AuZn(101̄0) surface (P6₃/mmc), film 3.4 angstroms in thickness
functional: DFT (PBEsol)
density of states within about 0.2 eV of the Fermi level: 0.368 states/eV per atom

In4GaSb4As (Imm2)
functional: SevenNet-0 (machine-learned potential)
volume: 33.7 Å³/atom

InGaS3 (C2/m), (100) surface, 8.0 Å film
functional: DFT-LDA
ionization energy: 6.72 eV

Ge₃Si₃N₈ (R3), V_N⁰ (next to 2 Ge and 1 Si), calculated in a cell of 28 atoms
functional: vdW-DF-cx
remark: doubtful: the moment doesn't fit the electron count, so bands are partly filled on this k-mesh
net spin moment of the cell: 0.824 μB
largest spin moment on one atom: 0.151 μB

NaCd₃ (Fm3̄m), V_Na⁰, Cd-rich limit, 32-atom supercell
functional: SevenNet-0 (machine-learned potential)
defect formation energy: -0.18 eV

Li3Fe3TeO8 (R-3m), P substituting for O (6-fold site), 6.25% P
functional: DFT (PBEsol)
density of states within about 0.4 eV of the Fermi level: 0.453 states/eV per atom
spin polarisation near the Fermi level: -76.13 %
net spin moment of the cell: 21.88 μB
largest spin moment on one atom: 3.684 μB

In₂Al₂P₃As (Amm2)
functional: DFT (PBE)
theoretical band gap: 1.21 eV

OsRhAl₂(110) surface (Fm3̄m), film 16.9 angstroms in thickness
functional: DFT (PBEsol)
theoretical band gap: 0.00 eV

W3GeSi5 (Imm2)
functional: PET-MAD-S 1.6 (machine-learned potential)
lowest optical phonon at the zone centre (negative if imaginary): 132.5 cm⁻¹

InAl₂P₃, (010) slab, slab thickness ca. 12 Å, Miller indices {110} in the underlying cubic lattice, N substitution at the outermost P positions
functional: PBE+D3(BJ)
ionization energy: 4.81 eV

In₂AlGaAs₃Sb (Pm), Sb_Al⁰, calculated in a cell of 32 atoms
functional: DFT (PBEsol)
mean outward shift of the defect site's first shell of neighbours: 0.269 Å
largest shift of a host atom: 0.345 Å

CeHfO₄ (C2/c)
functional: HSEsol
remark: doubtful: the step to a band edge, which was taken from another method's bands, may not hold here
theoretical widest gap near the Fermi level: 3.617 eV
theoretical gap between filled and empty levels: 3.617 eV

Hf₂CoAuSn₂(112̄0) surface (R3m), film 6.6 angstroms in thickness
functional: DFT (PBEsol)
work function: 4.51 eV

GeSb₂SeTe₃ (R3m), ultrathin sheet, 1 ML
functional: r2SCAN meta-GGA
remark: doubtful: it includes the strain energy of another functional's geometry
energy of formation: -0.10 eV/atom

TiHfCN(112̄0) surface (R3m), film 4.7 angstroms in thickness
functional: DFT (PBE)
density of states within about 0.2 eV of the Fermi level: 0.347 states/eV per atom

Si4C3Ge (P-4m2), neutral F interstitial, 32-atom cell, from the pure elements
functional: DFT-LDA
defect formation energy: -2.27 eV